BuSH adsorbed on bare monoclinic ZrO2(-111), undissociated, 0.75 molecules/nm² by rev-vdW-DF2//r2SCAN+rVV10 (remark: not checked against measurements; at best metastable, as a reacted form is lower in r2SCAN+rVV10) => adsorption energy (negative if bound) -1.11 eV
wet-chemical scission of the germanium silicate model compound GeF<sub>3</sub>–OSi(OH)<sub>3</sub> at its Ge–O linkage by HF combined with H<sub>3</sub>O⁺ in aqueous medium, 3 more waters included explicitly, 1 mol dm⁻³ etchant with its components already associated, proceeds associatively by ωB97M-V/SMD//B3LYP-D4 (remark: this method missed its lab check; the change with temperature is unreliable) => activation free energy at 80 °C (largest rise from the reactants or any earlier minimum) 40.1 kJ mol⁻¹, log10 of the per-bond transition state theory rate in s⁻¹ at 80 °C with 1 M preformed etchant complex 6.9
bimolecular gas-phase exchange TaHF<sub>4</sub> + BH<sub>3</sub> → TaH<sub>2</sub>F<sub>3</sub> + BH<sub>2</sub>F by collision-limit rate theory on ωB97M-V//ωB97X-D3(BJ) (remark: not checked against measurements; no saddle was found, and the real rate may be far lower; the pair may be trapped as a complex) => log10 k<sub>∞</sub> at 100 °C (upper limit, k<sub>∞</sub> in cm³ molecule⁻¹ s⁻¹) -13.7, log10 k<sub>∞</sub> at 200 °C (upper limit, k<sub>∞</sub> in cm³ molecule⁻¹ s⁻¹) -12.6, log10 k<sub>∞</sub> at 300 °C (upper limit, k<sub>∞</sub> in cm³ molecule⁻¹ s⁻¹) -11.9, log10 k<sub>∞</sub> at 400 °C (upper limit, k<sub>∞</sub> in cm³ molecule⁻¹ s⁻¹) -11.4
initially bare Ru(10-10), after adsorbing 4.4 S per nm², reaction H2S(g) → S(surface) + H2(g), 0.92 nm² cell by r2SCAN+rVV10 (remark: this method missed its lab check; r2SCAN+rVV10's magnetism here may be an artefact) => avg. reaction energy, zero to current coverage -2.91 eV
amorphous oxide of In and Ga in the atomic ratio 1:1, O atom (bonded to 2 In and 1 Ga; 2.80 Å from the defect) at interstitial H (charge -1; as H on metal; nearest metals Ga at 1.7 Å, In at 1.8 Å, Ga at 2.7 Å, In at 3.1 Å and Ga at 3.3 Å) by r²SCAN (remark: not checked against measurements; a learned potential made the glass; usually not the lowest form at this charge; includes a lasting rearrangement of the glass; without the cell's charged background, about 0.2 eV higher per unit of positive charge; with the core hole its sign may differ) => O 1s XPS binding energy shift (initial-state approximation) referenced to the mean of all O sites in the defect-free film -0.26 eV, initial-state ΔBE(O 1s) vs. the same atom without the defect -0.09 eV
lone Na ad-atom on Rh(110) by PBEsol => shortest adatom–Rh bond length at the global-minimum site 3.04 Å, height above the topmost atom of the clean surface at the most stable adsorption site 1.96 Å, atoms-in-molecules (AIM) charge at the lowest-energy site 0.80 e, absolute Hirshfeld spin moment of the adatom at its most stable site 0.00 Bohr magnetons
reaction MoH2(cyclo[C(CHCH3)CHCHCHCH])(EtCp)* → MoH2(EtCp)* + cyclo[C(CHCH3)CHCHCHCH]* on Mo(110) by harmonic transition-state theory on optB88-vdW//rev-vdW-DF2 (remark: the same calculation in rev-vdW-DF2 missed its lab check on barriers; an adsorbate's ring lies on the surface, and has nearly left its metal) => log10 of the rate constant of the forward reaction in s⁻¹ at 200 °C 11.0, log10 of the rate constant of the forward reaction in s⁻¹ at 300 °C 11.4, log10 of the rate constant of the forward reaction in s⁻¹ at 400 °C 11.6
(NH<sub>3</sub>)_Se in free-standing monolayer 2H-WSe<sub>2</sub> by r2SCAN+rVV10 => preferred charge state when the Fermi level lies at the middle of the band gap 0.00 e
Mg on Ga's site near the interface of Al2O3 on GaN(0001), 6.2 Å into the GaN from interface 1, the Ga face, (0001), of GaN against Al2O3 by r²SCAN (remark: one site in one model; shallow levels aren't counted) => charge state stable throughout the band gap of GaN -1 e
Si, Cl interstitial defect paired with a substitutional C impurity (Cl<sub>i</sub>–C<sub>Si</sub>), total magnetic moment 0 μB for q = +1 and 1 μB for q = 0 by DD-r2SCAN (remark: such barriers missed their lab check, and real ones can be far lower) => classical hole trapping barrier from configuration-coordinate potential energy curves, defect charge 0 before capture 1.12 eV
6.0 nm⁻² HCl adsorbed on β-Si<sub>3</sub>N<sub>4</sub>(10-10) with 4.5 nm⁻² NH<sub>2</sub> and 4.5 nm⁻² NH, 1.32 nm^2 surface supercell by r2SCAN+rVV10 => shift of the vacuum level from the unmodified surface, relative to the potential deep in the slab 1.15 eV
adsorbate-free Ta(110) surface, ordered monolayer of the carboxylic acid C13H10O2 (R-COOH → RCOO* + ½ H2, R = biphenyl-4-yl), 5.21 molecules/nm², 2 per cell by BEEF-vdW on rev-vdW-DF2 geometries (remark: not checked against measurements; a carboxylate has bent over, and binds through its carbon too) => energy of reaction per attached molecule starting from the unfunctionalised substrate and the gas (negative if downhill) -2.38 eV
amorphous In-Ga-Zn oxide (In:Ga:Zn = 2:3:1), O atom (bonded to 1 In and 2 Ga at 1.84 to 2.26 Å), defect-free, quenched sample 3 by HSE06 on r2SCAN geometries (remark: such values missed their lab check; a learned potential made the glass) => NQCC C_Q for ¹⁷O 6.57 MHz
monoclinic HfO<sub>2</sub> in P2<sub>1</sub>/c, Se substitutional on O (Se<sub>O</sub>), charge +1, spin 1/2, on the O site with 3 Hf at a mean 2.08 Å, about C1 symmetry, nucleus: Hf with 6 O at 2.04 to 2.19 Å and 1 Se at 2.49 Å, 2.49 Å from the atom with the most spin by r2SCAN on HSE06 geometries (remark: this charge is never the stable one) => spin-up minus spin-down electron count in the atom's Voronoi cell -0.005 electrons
amorphous In-Ga oxide (In:Ga = 1:2), O atom (bonded to 1 In and 2 Ga; to 1 In and 3 Ga without the defect; 2.28 Å from the defect) at an O vacancy (charge +2; the missing O was bonded to 3 In and 1 Ga; nearest metals Ga at 2.3 Å, In at 2.3 Å, In at 2.4 Å, In at 2.7 Å and Ga at 2.9 Å) by LAK on r2SCAN geometries (remark: such values missed their lab check; a learned potential made the glass) => NQCC C_Q for ¹⁷O 6.16 MHz
fluorinated α-Al2O3(0001), with 15.3 F per nm², top Al atom (originally bonded to 3 O and 3 F) carrying 2 SCH3 (the surface has 2 F fewer), 1.37 nm² cell by r2SCAN+rVV10 (remark: a state may be metastable) => Bader atomic charge of Al 2.54 e, sum of the Bader charges of the ligands -1.48 e, Al atom outward displacement 0.14 Å, smallest bond length linking the aluminum atom to the surface 1.79 Å, number of bonds still linking the Al atom to the surface 4
the reaction PtF6* → PtF5* + F* on Si-terminated PtSi(011) (axes b < a < c) precovered with 3.8 CH3 per nm², 1.58 nm² cell by rev-vdW-DF2 (remark: this method missed its lab check on clean surfaces' barriers; any barrier to entering the layer is left out; no saddle, as the path falls straight to the products; further bonds break past the saddle; the top lies below the separated reactants or products) => highest energy on the proposed pathway, relative to the vapor-phase reactant -6.93 eV
isolated Sr atom on defective free-standing ML GaSe (one V_Se, upper face) by r2SCAN+rVV10 (remark: this method missed its lab check) => E<sub>b</sub> at the lowest-energy site, relative to the free atom (positive = bound) 3.20 eV, E<sub>TS</sub> − E<sub>free</sub> atom for penetration through the sheet -1.55 eV, energy relative to bulk Sr at its deepest site -1.22 eV, transition-state energy of through-layer migration, bulk strontium as reference 0.43 eV, energy relative to an adatom on the pristine sheet at its deepest site -1.46 eV, energy difference between the penetration transition state and an adatom on the pristine sheet, positive if the transition state is higher 0.19 eV
wurtzite AlN co-doped with In (8.33% of cation sites) and Gd (8.33% of cation sites), zero stress, single Al<sub>40</sub>In<sub>4</sub>Gd<sub>4</sub>N<sub>48</sub> SQS, homogeneous polarization switching via the nonpolar h-BN-like phase by r²SCAN (remark: not checked against measurements) => polarization switching barrier 288.1 meV per formula unit, energy offset of the reversed-polarization state from the starting state, without dopant migration 4.2 meV per formula unit, P<sub>s</sub> along c (ΔP/2) 125.4 μC/cm²
clean bixbyite-type In<sub>2</sub>O<sub>3</sub>(111), etch step *InCl2 + HCl(g) → *InCl2-Cl + H (on 1 O) (HCl splitting its H-Cl bond; once the site has reacted with 2 HCl), supercell cross-section 1.78 nm² by r2SCAN+rVV10 (remark: the reference surface relaxed to a lower form) => In-Cl distance at the transition state (a bond that the reaction forms) 3.53 Å, scissile Cl–H bond length in the transition structure 1.32 Å
interstitially dissolved N in the subsurface region of RhAl(110) terminated by Al and Rh, 1.3 N atoms/nm², lowest-energy site 2.15–4.3 Å below the surface by rev-vdW-DF2 => ν<sub>min</sub>(N) (lowest of 3 modes, fixed host) 388 cm⁻¹, middle of the three vibrational frequencies of N (host atoms fixed) 427 cm⁻¹, N local vibrational mode (LVM) frequency, highest of three, host frozen 780 cm⁻¹
α-cristobalite SiO<sub>2</sub>(101) slab with 4.9 single Si–OH groups per square nanometer of surface, reaction B-O-H* + ZnEt2 → B-O-ZnEt* + C2H6 (next cycle's ligand exchange; following O-H* + BCl3 → O-BCl2* + HCl and then O-BCl2* + H2O → O-BCl(OH)* + HCl and then O-BCl(OH)* + H2O → O-B(OH)2* + HCl; the grafted B is bonded to one O of the surface), slab area 1.63 nm² per cell by r2SCAN+rVV10 => newly formed Zn–O bond distance in the final state 1.85 Å
adsorbate-free Cu(100) surface, ordered monolayer of the carboxylic acid C8H8O2 (R-COOH → RCOO* + ½ H2, R = benzyl), 3.94 molecules/nm², 2 per cell by optB88-vdW on rev-vdW-DF2 geometries (remark: not checked against measurements; noisy by about 0.05 eV) => work function of the unfunctionalized surface 4.84 eV
amorphous Ga2O3, H atom (neighbours Ga at 1.52 Å (which has 3 O); nearest O at 2.53 and 2.55 Å) at an O vacancy holding one H (charge -1; as H on metal; the missing O was bonded to 3 Ga; nearest metals Ga at 1.6 Å, Ga at 1.9 Å, Ga at 2.1 Å, Ga at 3.2 Å and Ga at 3.4 Å) by LAK on r2SCAN geometries (remark: such values missed their lab check, which had only other elements; a learned potential made the glass; metals trap two of the electrons) => C_Q (e²qQ/h) of ²H 0.086 MHz, asymmetry parameter η of the electric field gradient tensor 0.03
thermally activated atomic layer deposition of NiAl on the Al termination of NiAl(100) by alternating exposure to Ni[MeC(NiPr)2]2 and then AlH(CH<sub>3</sub>)<sub>2</sub>, doses: 10 Pa for 2 s then 100 Pa for 10 s, with 5 s purges, iPr-amd: N,N'-diisopropylacetamidinate by a mean-field microkinetic model on r2SCAN+rVV10//rev-vdW-DF2 (worse than guessing on published processes) (remark: this model missed its lab check; the model has no sink for the precursor's carbon, so any that stays limits growth; the cycles deposit an excess of the co-reactant's metal, with solid AlN favoured; the co-reactant alone keeps depositing its own metal) => net Al GPC at 400 °C 1e+06 atoms/nm², net Ni GPC at 400 °C 0.00 atoms/nm²
GaAs in F-43m, ordered Mn-for-Ga substitution (1 per 8 Ga sites), F-43m Ga<sub>7</sub>MnAs<sub>8</sub> cell, zero net charge, (111)[11-2] shear deformation with all other strains free to relax by r²SCAN => E<sub>strain</sub> at shear strain γ = 35.9% 188.2 meV atom⁻¹, E<sub>strain</sub> at shear strain γ = 36.8% 194.6 meV atom⁻¹, E<sub>strain</sub> at shear strain γ = 38.5% 207.5 meV atom⁻¹
isolated zirconium adatom at a B step on Zr(0001) by transition-state theory on r2SCAN+rVV10 with PBEsol's prefactor (remark: this method missed its lab check on barriers; the slab's magnetism may be an artefact; the prefactor is assumed, and may be tenfold off) => Γ<sub>ex</sub> per path for step descent at 25 °C 2.8e+08 s⁻¹, Γ<sub>ex</sub> per path for step descent at 100 °C 1.5e+09 s⁻¹, Γ<sub>ex</sub> per path for step descent at 250 °C 1e+10 s⁻¹, Γ<sub>ex</sub> per path for step descent at 400 °C 3e+10 s⁻¹
amorphous oxide of Ga and Zn in the atomic ratio 5:1, O atom (bonded to 4 Ga; 3.65 Å from the defect) at interstitial H (charge +1; as a hydroxyl; nearest metals Ga at 2.3 Å, Ga at 2.8 Å, Ga at 2.9 Å, Zn at 2.9 Å and Ga at 3.1 Å) by LAK on r2SCAN geometries (remark: such values missed their lab check; a learned potential made the glass) => NQCC C_Q for ¹⁷O 3.10 MHz
CCHCH<sub>2</sub>CHCCHCHCO on the (111) surface of platinum by r2SCAN+rVV10//rev-vdW-DF2 (remark: the same calculation in rev-vdW-DF2 missed its lab check) => formation energy taking CH<sub>4</sub>(g), H<sub>2</sub>O(g) and H<sub>2</sub>(g) as reference states 8.29 eV
amorphous 4:1:1 indium-gallium-zinc oxide, In atom (bonded to 6 O at 2.05 to 2.53 Å), sample 5, generated by quenching, no defect introduced by r²SCAN (remark: such values missed their lab check, which had only other elements; a learned potential made the glass) => ¹¹⁵In quadrupolar coupling constant C_Q 231 MHz, asymmetry parameter η of the electric field gradient tensor 0.81
W(NtBu)2(NMe2)2 adsorbed on 4H-SiC(0001), with one H on each top Si atom, undissociated, 0.64 molecules/nm² by rev-vdW-DF2//r2SCAN+rVV10 (remark: not checked against measurements) => adsorption energy (negative if bound) -0.61 eV
amorphous GeSe, reaction Ge-Ge + CH3OH → Ge-OCH3 + H-Ge of one molecule with one Ge-Ge bond, at one 2.47 Å bond picked as typical, with the attacked Ge bonded to 2 Se and 2 Ge, and the leaving Ge to 2 Se and 2 Ge at angles of 91°, 102° and 151° to the bond, in the product by r2SCAN+rVV10 (remark: a learned potential made the glass; other bonds change too) => q<sub>Bader</sub>(attacked Ge) 1.00 e, Bader charge on the leaving Ge atom 0.85 e, net atomic charge of the molecule's O from Bader analysis -1.17 e, atoms-in-molecules (AIM) net charge of the transferred hydrogen -0.23 e